Simulation summary

compound & symmetry & system & method & work function Φ [eV] \\
\hline
Nb$_{5}$Cr$_{4}$Fe & P4/mmm & (110) face, slab thickness = 6.5 Å & PBEsol & 4.6 \\